Calculated properties

- one CH4 molecule on free-standing nanoporous graphene (a C10 unit of two fused rings removed, 8 edge atoms each passivated by one H), in its physisorption well: r2SCAN+rVV10 center-of-mass height h_COM measured from the sheet midplane 2.08 Å, lateral distance of the center of mass from the defect center 0.30 Å, net Bader charge on the molecule 0.00 e, shortest distance from the molecule's H to the sheet's H 2.38 Å, d_min(C_mol–H_sheet) 2.94 Å, longest C-H bond length in the molecule 1.092 Å
- N2/porous h-BN (one molecule, free-standing monolayer, one six-atom ring removed, one H on each of the 6 pore-edge atoms), at the transition state for passing through: r2SCAN+rVV10 center-of-mass height h_COM measured from the sheet midplane 0.15 Å, lateral distance of the center of mass from the defect center 0.09 Å, acute angle between the molecule's axis and the sheet's normal 30 degrees, net Bader charge on the molecule -0.02 e, d_min(N_mol–H_sheet) 2.11 Å, N-N bond length in the molecule 1.099 Å